Simulation summary

Compound; Case; Theory; Remark; Initial-state O 1s binding-energy shift (relative to its element's mean in the defect-free film) [eV]; Initial-state O 1s binding-energy shift (relative to the same atom without the defect) [eV]
low-density a-InGaZnO4 model with ρ = 5.53 g·cm⁻³; "O atom (bonded to 1 In, 1 Ga and 2 Zn; 2.46 Å from the defect) at interstitial H (charge +1; as a hydroxyl; nearest metals Zn at 2.4 Å, Ga at 2.6 Å, Ga at 2.6 Å, In at 3.1 Å and Zn at 3.2 Å)"; r2SCAN; "not checked against measurements; a learned potential made the glass; without the cell's charged background, about 0.2 eV higher per unit of positive charge; with the core hole its sign may differ"; 0.10; 0.05